crystal & symmetry & case & functional & remark & net magnetic moment [μB/atom] \\
\hline
Ni₂Rh₇ & P3̄1m & - & r2SCAN & - & 0.48 \\
CrCuRb₂Cl₆ & P3̄m1 & FM configuration & r2SCAN & - & 0.30 \\
CrAsSe & Pca2₁ & up-down-up-down spin configuration & M06-SX & - & 0.00 \\
ZnAgGd₂ & P4/mmm & -1% (001) biaxial strain & HSE06 & - & 3.83 \\
Fe5Ga & Cmmm & - & PBEsol & - & 1.78 \\
Ga2CrTeO8 & Cmmm & +2.4% biaxial strain in the (001) plane & TM & doubtful: the cell isn't fully relaxed & 0.17 \\
Ni₃Rh₂ & Immm & +0.75% (001) biaxial strain & PBEsol & doubtful & 0.08 \\
ReHfSe₃Te & P3m1 & - & vdW-DF & - & 0.16 \\